{"formula": "Co2NiZn", "sg": "P4mm", "xc": "DFT (r2SCAN)", "electric field gradient Vzz at Ni [×10²¹ V/m²]": -0.09, "Ni-site field-gradient asymmetry parameter": 0.00, "magnitude of CQ(Ni) [MHz]": 0.341, "position of the highest-frequency peak in the nickel NQR spectrum [MHz]": 0.171, "electric field gradient Vzz at Zn [×10²¹ V/m²]": -1.83, "Zn-site field-gradient asymmetry parameter": 0.00}
{"formula": "Ca3Th2HfP6", "sg": "C2/m", "xc": "DFT (r2SCAN)", "electric field gradient Vzz at Th [×10²¹ V/m²]": 6.63, "Th-site field-gradient asymmetry parameter": 0.09, "magnitude of CQ(Th) [MHz]": 499, "position of the highest-frequency peak in the thorium NQR spectrum [MHz]": 149, "electric field gradient Vzz at Hf [×10²¹ V/m²]": -0.93, "Hf-site field-gradient asymmetry parameter": 0.54}
{"formula": "tetragonal Fr₃RbS₂", "sg": "P4̄m2", "xc": "r2SCAN+rVV10", "electric field gradient Vzz at Rb [×10²¹ V/m²]": 0.62, "Rb-site field-gradient asymmetry parameter": 0.00, "magnitude of CQ(Rb) [MHz]": 2.00, "position of the highest-frequency peak in the rubidium NQR spectrum [MHz]": 1.00, "electric field gradient Vzz at S [×10²¹ V/m²]": 1.01, "S-site field-gradient asymmetry parameter": 0.98}
{"formula": "tetragonal La₅P₄S", "sg": "I4/mmm", "xc": "r2SCAN+rVV10", "electric field gradient Vzz at S [×10²¹ V/m²]": -0.78, "S-site field-gradient asymmetry parameter": 0.00, "magnitude of CQ(S) [MHz]": 1.32, "position of the highest-frequency peak in the sulfur NQR spectrum [MHz]": 0.658}
{"formula": "YNiGa", "sg": "P-62m", "xc": "DFT (r2SCAN)", "electric field gradient Vzz at Y [×10²¹ V/m²]": -1.81, "Y-site field-gradient asymmetry parameter": 0.44, "electric field gradient Vzz at Ga [×10²¹ V/m²]": 1.30, "Ga-site field-gradient asymmetry parameter": 0.43, "magnitude of CQ(Ga) [MHz]": 5.39, "position of the highest-frequency peak in the gallium NQR spectrum [MHz]": 2.78}
{"formula": "orthorhombic K₂CdGe₂O₆", "sg": "C222₁", "xc": "DFT (r2SCAN)", "electric field gradient Vzz at Ge [×10²¹ V/m²]": -8.38, "Ge-site field-gradient asymmetry parameter": 0.45, "magnitude of CQ(Ge) [MHz]": 39.7, "position of the highest-frequency peak in the germanium NQR spectrum [MHz]": 6.51}
{"formula": "tetragonal Zr₂FeIr₂CuAl₂", "sg": "P4̄m2", "xc": "DFT (r2SCAN)", "electric field gradient Vzz at Zr [×10²¹ V/m²]": 0.95, "Zr-site field-gradient asymmetry parameter": 0.65, "magnitude of CQ(Zr) [MHz]": 4.04, "position of the highest-frequency peak in the zirconium NQR spectrum [MHz]": 1.13, "electric field gradient Vzz at Fe [×10²¹ V/m²]": -0.94, "Fe-site field-gradient asymmetry parameter": 0.00}
{"formula": "tetragonal NbPd₂Zn", "sg": "P4/mmm", "xc": "DFT (r2SCAN)", "electric field gradient Vzz at Nb [×10²¹ V/m²]": -0.93, "Nb-site field-gradient asymmetry parameter": 0.00, "magnitude of CQ(Nb) [MHz]": 7.20, "position of the highest-frequency peak in the niobium NQR spectrum [MHz]": 1.20, "electric field gradient Vzz at Pd [×10²¹ V/m²]": 0.55, "Pd-site field-gradient asymmetry parameter": 0.00}
{"formula": "tetragonal Sc₂PtAg", "sg": "P4/mmm", "xc": "DFT (r2SCAN)", "electric field gradient Vzz at Sc [×10²¹ V/m²]": 0.14, "Sc-site field-gradient asymmetry parameter": 0.00, "magnitude of CQ(Sc) [MHz]": 0.728, "position of the highest-frequency peak in the scandium NQR spectrum [MHz]": 0.156, "electric field gradient Vzz at Ag [×10²¹ V/m²]": 1.14, "Ag-site field-gradient asymmetry parameter": 0.00}
{"formula": "tetragonal rutile tin dioxide", "xc": "DFT (r2SCAN)", "electric field gradient Vzz at Sn [×10²¹ V/m²]": 5.40, "Sn-site field-gradient asymmetry parameter": 0.72, "electric field gradient Vzz at O [×10²¹ V/m²]": -10.5, "O-site field-gradient asymmetry parameter": 0.12, "magnitude of CQ(O) [MHz]": 6.48, "position of the highest-frequency peak in the oxygen NQR spectrum [MHz]": 1.94}
{"formula": "hexagonal Sc₆RuAs₂", "sg": "P6̄2m", "xc": "DFT (r2SCAN)", "electric field gradient Vzz at Ru [×10²¹ V/m²]": 7.50, "Ru-site field-gradient asymmetry parameter": 0.23, "magnitude of CQ(Ru) [MHz]": 83.5, "position of the highest-frequency peak in the ruthenium NQR spectrum [MHz]": 24.8, "electric field gradient Vzz at As [×10²¹ V/m²]": -0.28, "As-site field-gradient asymmetry parameter": 0.63}
{"formula": "cubic Cu₃AsO₄", "sg": "P4̄3m", "xc": "DFT (r2SCAN)", "electric field gradient Vzz at Cu [×10²¹ V/m²]": 5.60, "Cu-site field-gradient asymmetry parameter": 0.00, "magnitude of CQ(Cu) [MHz]": 29.8, "position of the highest-frequency peak in the copper NQR spectrum [MHz]": 14.9, "electric field gradient Vzz at As [×10²¹ V/m²]": 0.00, "electric field gradient Vzz at O [×10²¹ V/m²]": 12.0}
{"formula": "tetragonal ScNbNi₁₄", "sg": "P4/mmm", "xc": "DFT (r2SCAN)", "electric field gradient Vzz at Sc [×10²¹ V/m²]": -0.10, "Sc-site field-gradient asymmetry parameter": 0.00, "magnitude of CQ(Sc) [MHz]": 0.551, "position of the highest-frequency peak in the scandium NQR spectrum [MHz]": 0.118, "electric field gradient Vzz at Nb [×10²¹ V/m²]": -0.99, "Nb-site field-gradient asymmetry parameter": 0.00}
{"formula": "tetragonal Y₃Co₂In", "sg": "P4/mmm", "xc": "DFT (r2SCAN)", "electric field gradient Vzz at Co [×10²¹ V/m²]": 1.59, "Co-site field-gradient asymmetry parameter": 0.00, "magnitude of CQ(Co) [MHz]": 16.1, "position of the highest-frequency peak in the cobalt NQR spectrum [MHz]": 3.45, "electric field gradient Vzz at In [×10²¹ V/m²]": -9.13, "In-site field-gradient asymmetry parameter": 0.00}
{"formula": "monoclinic Rb₂Ni₂PuS₄", "sg": "C2/m", "xc": "DFT (r2SCAN)", "electric field gradient Vzz at Rb [×10²¹ V/m²]": -4.22, "Rb-site field-gradient asymmetry parameter": 0.11, "magnitude of CQ(Rb) [MHz]": 13.6, "position of the highest-frequency peak in the rubidium NQR spectrum [MHz]": 6.83, "electric field gradient Vzz at Ni [×10²¹ V/m²]": 5.02, "Ni-site field-gradient asymmetry parameter": 0.09}
{"formula": "monoclinic Rb₃Ac₂ScTe₆", "sg": "C2/m", "xc": "r2SCAN+rVV10", "electric field gradient Vzz at Sc [×10²¹ V/m²]": -0.26, "Sc-site field-gradient asymmetry parameter": 0.35, "magnitude of CQ(Sc) [MHz]": 1.38, "position of the highest-frequency peak in the scandium NQR spectrum [MHz]": 0.293, "electric field gradient Vzz at Ac [×10²¹ V/m²]": 7.24, "Ac-site field-gradient asymmetry parameter": 0.05}